According to PBEsol on HSE06 geometries, substitutional Os on the Ti site in antiferrodistortive SrTiO₃ (charge -1, spin 1/2, about C4h symmetry, nucleus: Os with 6 O at 1.99 to 2.02 Å, part of the defect and with the most spin) (remark: transition-metal guests' couplings missed their lab check; much of the isotropic part may be the PAW potential's error; the PAW potential made test molecules' isotropic parts too large; some of the distortion may be the host's own; the orbital term is left out, and may be large; the isotropic part lacks core polarization) has an isotropic ¹⁸⁹Os hyperfine coupling a of -209 MHz.
At the HSE level, substitutional Os on the Si site in 4H-SiC (P6₃mc) (4H polytype, charge +2, spin 1, on the quasi-cubic site of Si, about C3v symmetry, nucleus: Os with 4 C at 1.94 Å, part of the defect and with the most spin) (remark: transition-metal guests' couplings missed their lab check; much of the isotropic part may be the PAW potential's error; the PAW potential made test molecules' isotropic parts too large; the orbital term is left out, and may be large; the isotropic part lacks core polarization; in a test radical the isotropic part was over 25% off the all-electron value) shows an isotropic ¹⁸⁹Os hyperfine coupling a of -173 MHz.
According to PBEsol on HSE06 geometries, substitutional Os on the Hf site in monoclinic HfO₂ (charge -3, spin 1/2, about C1 symmetry, nucleus: Os with 4 O at 1.97 to 2.09 Å and 1 Hf at 2.62 Å, part of the defect and with the most spin) (remark: transition-metal guests' couplings missed their lab check; this charge is never the stable one; much of the isotropic part may be the PAW potential's error; the PAW potential made test molecules' isotropic parts too large; the orbital term is left out, and may be large; the isotropic part lacks core polarization) has an isotropic ¹⁸⁹Os hyperfine coupling a of -174 MHz.